formula; symmetry; system; functional; remark; substitution energy E_sub [eV]
fluorite-type PtAl₂; Fm3̄m; Cd_{Pt}, site fraction 1/16; LDA; doubtful: it includes the strain energy of another functional's geometry; 2.9
IrCoCuSi; F4̄3m; Pd_{Cu}, site fraction 1/8; PET-OMAD-S (machine-learned potential); -; 0.7
Y₂PtZn₃; Pmm2; In_{Zn} (next to 2 Pt and 1 Zn), site fraction 1/24; r2SCAN+rVV10+SOC; doubtful: it includes the strain energy of another functional's geometry; 0.1
NbPd5Ag2; I4/mmm; In substituting for Pd (next to 4 Ag, 2 Nb and 6 Pd), 1 in 20; r2SCAN; -; -0.1
Zr₆AuGa; Pm3̄; Al_{Ga}, site fraction 1/4; PBEsol; -; 0.3
KLaTi₂O₆; P4/mmm; Sb_{Ti}, site fraction 1/8; r2SCAN; doubtful: two programs disagree under PBEsol; 6.5
Ti₃IrO; I4/mcm; Sb_{Ir}, site fraction 1/8; r2SCAN; -; 1.5
BaNb2O6; Pbam; Ir substituting for Nb, 1 in 8; PET-OMat-S (machine-learned potential); -; 7.7
CrPtPd6; P4/mmm; Ag substituting for Pt, 1 in 4; mBEEF; doubtful: it includes the strain energy of another functional's geometry; 0.1
SiS₂; P2₁/c; Pd_{Si}, site fraction 1/12; r2SCAN+rVV10; doubtful: it includes the strain energy of another functional's geometry; 3.4
Fe₂AlB₂; P4/mbm; Pb_{Al}, site fraction 1/6; MACE-MPA-0 (machine-learned potential); -; 5.5
Ti₂RhSi₂; P4/mbm; Ga_{Si}, site fraction 1/12; PET-OMat-S (machine-learned potential); -; 0.9